When the S(N) defect (site 4 of 4) in ScInGa2N4 (scandium indium gallium nitride) (#6) (substitution level 1/16) is calculated with MACE-MPA-0 (machine-learned potential), the energy of substitution is 0.18 eV.
We ran PBE on NaLuO2 (sodium lutetium oxide) (#141) and found that its lattice constant a is 4.514 Å, its unit-cell edge length c is 9.979 Å, its volumetric mass density is 7.511 g/cm3, its mean nearest-neighbour distance is 2.224 Å and its minimum distance between any two atoms is 2.207 Å.
When the (11-20) facet of rhombohedral GeTe (10.4 Å thick film) is calculated with PW91, the electron affinity χ is 4.25 eV. In the lab, GeTe (R3m) shows an electron affinity of 4.2 eV (2e+20 carriers per cm³, from Al-Al2O3-GeTe junction, tunnelling).
When the Zn(Al) defect in A15 AlNb3 (substitution level 1/8) is calculated with PBEsol, the lattice constant a is 5.136 Å, the mean dopant–neighbour distance over the 12 closest atoms is 2.877 Å and the atomic volume change ΔΩ/Ω0 is -0.214 %.